First-principles data

[PET-OMat-S (machine-learned potential)] orthorhombic Ge2 Pt1 Se1 Te2 (Imm2, orthorhombic): G_H = 17.64 GPa, modulus of elasticity (Hill average) = 46.19 GPa, polycrystalline Poisson's ratio ν (Hill average) = 0.309, isotropic aggregate V_P = 2.988 km/s, transverse acoustic velocity v_T in polycrystalline form = 1.571 km/s, Debye temperature from elastic constants = 176.3 K
[SevenNet-0 (machine-learned potential)] tetragonal Hf2 La2 O5 Se2 (I4/mmm, tetragonal): G_H = 40.68 GPa, modulus of elasticity (Hill average) = 106.2 GPa, second-order elastic constant C11 = 168.3 GPa, second-order elastic constant C12 = 52.34 GPa, second-order elastic constant C13 = 65.58 GPa, second-order elastic constant C33 = 123.4 GPa
[MACE-MPA-0 (machine-learned potential)] tetragonal SnPtNi6 intermetallic (P4/mmm, tetragonal): G_H = 83.61 GPa, modulus of elasticity (Hill average) = 218.4 GPa, second-order elastic constant C11 = 266.2 GPa, second-order elastic constant C12 = 146.8 GPa, second-order elastic constant C13 = 152.0 GPa, second-order elastic constant C33 = 256.3 GPa
[PET-OMat-S (machine-learned potential)] monoclinic Zr8Ir5RhNi2 intermetallic (Cm, monoclinic): G_H = 44.48 GPa, modulus of elasticity (Hill average) = 122.1 GPa, polycrystalline Poisson's ratio ν (Hill average) = 0.373, isotropic aggregate V_P = 4.485 km/s, transverse acoustic velocity v_T in polycrystalline form = 2.020 km/s, Debye temperature from elastic constants = 257.9 K
[PET-OMat-S (machine-learned potential)] rhombohedral Co2Pt3 intermetallic (R-3m, rhombohedral): G_H = 73.23 GPa, modulus of elasticity (Hill average) = 197.7 GPa, second-order elastic constant C11 = 371.9 GPa, second-order elastic constant C12 = 165.2 GPa, second-order elastic constant C13 = 148.9 GPa, second-order elastic constant C33 = 317.5 GPa
[AM05] cubic YGaBr6 (yttrium gallium bromide) (Fm-3m, cubic): G_H = 16.86 GPa, modulus of elasticity (Hill average) = 43.14 GPa, second-order elastic constant C11 = 76.94 GPa, second-order elastic constant C12 = 10.31 GPa, second-order elastic constant C44 = 10.29 GPa
[EAM (force field)] orthorhombic TiTa2Mo intermetallic (Immm, orthorhombic): G_H = 70.72 GPa, modulus of elasticity (Hill average) = 187.3 GPa, polycrystalline Poisson's ratio ν (Hill average) = 0.324, isotropic aggregate V_P = 4.715 km/s, transverse acoustic velocity v_T in polycrystalline form = 2.405 km/s, Debye temperature from elastic constants = 311.0 K
[SevenNet-l3i5 (machine-learned potential)] hexagonal Y8Au intermetallic (P-62m, hexagonal): G_H = 12.70 GPa, modulus of elasticity (Hill average) = 34.75 GPa, second-order elastic constant C11 = 61.34 GPa, second-order elastic constant C12 = 37.72 GPa, second-order elastic constant C13 = 34.04 GPa, second-order elastic constant C33 = 61.81 GPa
[MACE-MPA-0 (machine-learned potential)] monoclinic ordered Mg0.5Zn0.25Cd0.25Se0.25Te0.75 (Pm, monoclinic): G_H = 14.37 GPa, modulus of elasticity (Hill average) = 38.25 GPa, polycrystalline Poisson's ratio ν (Hill average) = 0.331, isotropic aggregate V_P = 3.575 km/s, transverse acoustic velocity v_T in polycrystalline form = 1.799 km/s, Debye temperature from elastic constants = 188.9 K
[EAM (force field)] monoclinic Ag7Cu intermetallic (C2/m, monoclinic): G_H = 32.83 GPa, modulus of elasticity (Hill average) = 89.57 GPa, polycrystalline Poisson's ratio ν (Hill average) = 0.364, isotropic aggregate V_P = 3.873 km/s, transverse acoustic velocity v_T in polycrystalline form = 1.789 km/s, Debye temperature from elastic constants = 235.4 K
[MACE-MPA-0 (machine-learned potential)] monoclinic Cd2 S1 Sn1 Te2 (C2/m, monoclinic): G_H = 15.57 GPa, modulus of elasticity (Hill average) = 41.15 GPa, polycrystalline Poisson's ratio ν (Hill average) = 0.321, isotropic aggregate V_P = 3.066 km/s, transverse acoustic velocity v_T in polycrystalline form = 1.573 km/s, Debye temperature from elastic constants = 173.3 K
[SevenNet-l3i5 (machine-learned potential)] orthorhombic ordered Cd0.75Hg0.25Se (Pmm2, orthorhombic): G_H = 13.35 GPa, modulus of elasticity (Hill average) = 36.39 GPa, polycrystalline Poisson's ratio ν (Hill average) = 0.363, isotropic aggregate V_P = 3.255 km/s, transverse acoustic velocity v_T in polycrystalline form = 1.507 km/s, Debye temperature from elastic constants = 162.4 K